1. HfTiO4 (#18), neutral Va_O (next to 2 Hf and 1 Ti), 24-atom supercell, referenced to the pure elements: DFT-PBE (remark: doubtful: it includes the strain energy of another functional's geometry) formation energy 6.01 eV
2. YPtGa3 (#119), neutral Va_Ga (4-fold site), 25-atom supercell, referenced to the pure elements: PET-MAD-S 1.6 (machine-learned potential) formation energy 0.16 eV
3. Hf3Zr2N5 (#166), neutral Va_N (next to 6 Hf), 30-atom supercell, referenced to the pure elements: DFT-PBE (remark: doubtful) formation energy 3.26 eV
4. MoVS2Se2 (#187), neutral Va_Se, 24-atom supercell, referenced to the pure elements: PBE+D3(BJ) formation energy 2.83 eV
5. FeAl6 (#63), neutral Va_Fe, 28-atom supercell, Al-rich conditions: WC (remark: doubtful: it includes the strain energy of another functional's geometry) formation energy 1.15 eV
6. Hf3ZrO8 (#121), neutral Va_Hf (site 2 of 2), 24-atom supercell, referenced to the pure elements: DFT-PBEsol (remark: doubtful) formation energy 17.10 eV
7. CoNiSi4 (#166), neutral Va_Ni, 24-atom supercell, referenced to the pure elements: DFT (LDA) (remark: doubtful: it includes the strain energy of another functional's geometry) formation energy 3.00 eV
8. HfCoSi (Imm2), neutral Hf vacancy, under -0.75% of biaxial strain in the (110) plane (on the ordered crystal's own axes), 24-atom cell, from the pure elements: PET-OMat-S (machine-learned potential) formation energy 1.38 eV